Simulation summary

At the DFT-PBEsol level, Pt₃Ni [P4/mmm] shows an average volume per atom of 13.9 Å3/atom.
According to DFT (r2SCAN), GdCsSiO₄ [I4̄] (remark: the magnetic order is undecided) has a largest atom-resolved magnetic moment of 6.80 Bohr magnetons, a magnetization of 0.52 T and a magnetic energy difference ΔE = E_other − EFM (lowest-energy other order) of 0.0 meV per magnetic atom.
At the DFT (r2SCAN) level, Au₂PtNa₃ [Cmcm] shows an average volume per atom of 20.4 Å3/atom.
According to DFT (r2SCAN), Ca2Lu2O5 [R-3m] has an average volume per atom of 13.3 Å3/atom.
As measured, P4O8 (phase not stated) has a density of 2.54 g/cm³ (single crystal, 296 K). At the r²SCAN+rVV10 level, phosphorus tetroxide (P₄O₈) [C2/c] shows a mass density of 2.65 g cm⁻³, a formation energy ΔEcp relative to the most competing phases of 70 meV per atom and an E_coh of 5.01 eV per atom.
At the DFT-PBE level, Ruddlesden–Popper Ti₃La₂K₂O₁₀ shows a formation enthalpy of -3.02 eV per atom.
According to HSE06 with spin-orbit coupling, ThCs₂Cl₆ [Fm3̄m] has an offset of the lowest direct bandgap above the fundamental bandgap (HSE06 hybrid functional with spin–orbit interaction) of 0.00 eV and a HSE06 band gap reduction due to spin-orbit coupling of 0.09 eV.
According to r²SCAN+rVV10, HfBF [P-3m1] has a magnetic moment per atom of 0.00 μB/atom.
According to DFT (r2SCAN), Mg3ScBN4 [Cmcm] has a formation enthalpy of -1.23 eV per atom.
At the LAK level, silicon (Si) [P6₁22] shows a formation enthalpy of 0.07 eV per atom.
According to DFT (r2SCAN), LuCo5 [P6/mmm] has a ferromagnetic stabilization energy at fixed geometry of 107.7 meV per magnetic atom, a change in the magnetic energy difference (antiparallel minus parallel) per 1% volume increase of -1.95 meV per magnetic atom, a volume change on going from antiparallel to parallel spin order of -1.25 % and a local moment size ratio mFM/m_AFM of 1.07.
At the DFT-PBE level, MoVTi₂ [F4̄3m] shows a formation enthalpy of 0.01 eV per atom.